Calculations on Fe₂TiSn (P4/mmm) with r2SCAN meta-GGA yield a CIELAB lightness of 78, a color coordinate a* of 2, a yellowness (b*) of 8 and a CIELAB chroma C* of 8.
With r2SCAN meta-GGA, we obtain for Y₂GeRuO₈ (C2) a zz component of the Ge electric-field-gradient tensor in its principal axis system of -5.78 ×10²¹ V/m², an asymmetry parameter of the electric field gradient at Ge of 0.00, a Ge quadrupolar coupling constant C_Q (absolute value) of 27.4 MHz, a maximum germanium nuclear quadrupole resonance (NQR) frequency of 4.57 MHz, a zz component of the Ru electric-field-gradient tensor in its principal axis system of 13.5 ×10²¹ V/m² and an asymmetry parameter of the electric field gradient at Ru of 0.16.
With r2SCAN meta-GGA, we obtain for Mg₄In₃ (I4/mmm) a Mg–In nearest-neighbor distance of 3.01 angstrom.
Calculations on LaYPd (P2₁/c) with r2SCAN meta-GGA yield an ε_2^inter(0.5 eV) of 78, an ε_2^inter(0.75 eV) of 51, an ε_2^inter(1 eV) of 39, an ε_2^inter(1.25 eV) of 35, an ε_2^inter(1.5 eV) of 27 and an ε_2^inter(2 eV) of 15.
With r2SCAN meta-GGA, we obtain for CaAg2Ga3 (P6/mmm) a plasma frequency ω_p of 6.22 eV, an rms electron group velocity at E_F of 10.5 ×10⁵ m/s, a λ × ρ_0 of 13.8 ×10⁻¹⁶ Ω m², a lowest free-carrier plasma energy of 6.19 eV, a ħω_p (max) of 6.29 eV and a ρλ along the most favorable axis of 13.2 ×10⁻¹⁶ Ω m².
With r²SCAN+rVV10 shifted to the HSE06 gap, we obtain for KNpSnBr₆ (P3̄1c) a direct absorption edge (α = 1 μm⁻¹) of 4.76 eV, a theoretical optical absorption onset relative to E_g of 1.03 eV, a direct absorption edge (α = 10 μm⁻¹) of 5.01 eV, an α_dir(589 nm) of 0.00 per μm and a η_max of an ideal 0.5 μm thick solar cell (direct transitions only) of 0.0 %.
With r2SCAN meta-GGA, we obtain for SrCuAl3 (I4mm) an ε′(633 nm) of -1.9 and an imaginary dielectric function ε_2(633 nm) of 22.
With r2SCAN meta-GGA, we obtain for LiNiU₂S₅ (Cmc2₁) a density of states at the Fermi level of 0.40 per eV per atom.
With r²SCAN+rVV10, we obtain for Au₂HfTe₃ (P2₁/m) a density of states at the Fermi level of 0.12 per eV per atom.
With r2SCAN meta-GGA, we obtain for CoZr4S8 (C2/m) a Bader partial charge averaged over Co sites of 0.76 e, a Bader partial charge averaged over Zr sites of 2.09 e and a Bader partial charge averaged over S sites of -1.14 e.
Calculations on FeTeS (Pmn2₁) with r2SCAN meta-GGA yield a S 3p orbital occupancy per atom of 4.5 and an occupied S 3p band center relative to the valence band maximum of -4.39 eV.
Calculations on Rb₂Cu₂PaTe₄ (C2/m) with r²SCAN+rVV10 yield a magnitude of the Pa spin magnetic moment with spin-orbit coupling of 0.97 μ_B.